DFT results

ScNi2Al3 (P63/mmc), neutral Al vacancy (4-fold site), 48-atom cell, from the pure elements; DFT-r2SCAN; defect formation energy 1.85 eV
MnSnSe4 (C2/m, No. 12); r²SCAN+rVV10; net moment 0.49 μB/atom
Nb2Rh3Zn (P4/mmm, No. 123); DFT-r2SCAN; lattice constant a 2.902 Å; lattice constant c 10.62 Å
(110)-oriented Ca3Al2Ge4 surface (C2/m, No. 12), 15.4 Å film; MS-B86bl; work function 3.21 eV
Ga3Bi (P63/mmc), (10-10) surface, 11.4 Å film; DFT-PBEsol; work function 4.19 eV
(10-10)-oriented ScRuIn surface (P-62m, No. 189), 4.4 Å film; PET-MAD-S 1.6 (machine-learned potential); surface energy 1.35 J/m2
cubic barium metastannate, Y atom occupying a Sn lattice site, 1 in 8; B3LYP (remark: doubtful: the moment doesn't fit the electron count, so bands are partly filled on this k-mesh); theoretical widest gap near the Fermi level 3.104 eV; theoretical gap between filled and empty levels 0.000 eV; net spin moment of the cell 0.502 μB; largest spin moment on one atom 0.052 μB; vs experiment: BaSnO3 (cubic perovskite, Pm-3m): band gap = 2.99 eV (single crystal, 298 K, indirect, melt-grown, undoped, optical absorption)
RbKNaReO4 (I-4); DFT (LDA); mean electron mass 1.57 m_e
B3InSb3As (Pmm2); DFT-PBEsol; volume 20.2 Å³/atom
Pb4SnS3Se2 (Imm2), (010) surface, 11.9 Å film; DFT-PBEsol; theoretical smallest direct gap 0.833 eV
anhydrous magnesium sulfate (MgSO4) (I-4, No. 82), (100) slab, 13.1 Å film; DFT-r2SCAN; surface energy 0.48 J/m2
Mg3Hf2TiN6, (100) film, about 13 Å thick (on the ordered crystal's own axes); MS0; ionization energy 4.03 eV
InAlAs2 (P3m1), (11-20) surface, 16.6 Å film; rVV10; ionization energy 5.07 eV
Cu2SiS3 (Cmc21), Co substituting for Si, 16.7% Co; r²SCAN+rVV10 (remark: doubtful: the moment doesn't fit the electron count, so bands are partly filled on this k-mesh); net spin moment of the cell 2.406 μB; largest spin moment on one atom 2.079 μB
(110)-oriented NbVRu2 surface (P4/mmm, No. 123), 8.2 Å film; DFT-HSE06 (remark: doubtful: it includes the strain energy of another functional's geometry); surface energy 2.96 J/m2
Ti2FeCoSb2 (R3m), (11-20) surface, 6.2 Å film; PET-OMat-S (machine-learned potential); surface energy 1.66 J/m2
Ag3Cu4 (R-3m), (11-20) surface, 4.1 Å film; WC (remark: doubtful: it includes the strain energy of another functional's geometry); surface energy 1.61 J/m2
Ru4Cu3Al7 (P4/mmm, No. 123); OFR2 (remark: doubtful: it includes the strain energy of another functional's geometry); energy of formation -0.54 eV/atom
β-divanadium pentoxide (P2_1/m, No. 11), Se atom occupying a vanadium lattice site (4-fold site), 1 in 8; r²SCAN+D3(BJ)-ATM; net spin moment of the cell 1 μB; largest spin moment on one atom 0.123 μB
Zr3NiO (Cmcm); DFT-PBEsol; density of states within about 0.4 eV of the Fermi level 0.688 states/eV per atom
Ag6Te2Se6BrCl (R3m, No. 160); DFT-r2SCAN; hole mass (harmonic mean over directions) 0.780 m_e; energy of mixing from Ag3TeSe3Br and Ag3TeSe3Cl in the R3m structure -0.125 meV/atom
calcium titanium trioxide (CaTiO3) (Imma, No. 74), N atom occupying an O lattice site (4-fold site), 1 in 24; DFT (LDA); net spin moment of the cell 1 μB; largest spin moment on one atom 0.768 μB
trirutile zinc tantalate, Mo atom occupying a Zn lattice site, 1 in 4; DFT-HSE06; theoretical widest gap near the Fermi level 2.096 eV; theoretical gap between filled and empty levels 0.907 eV; net spin moment of the cell 2 μB; vs experiment: undoped ZnTa2O6 (Pbcn): band gap = 4.36 eV
Y5ErO9 (P31m), middle pair; DFT-PBEsol; net spin moment of the cell 6 μB; largest spin moment on one atom 2.857 μB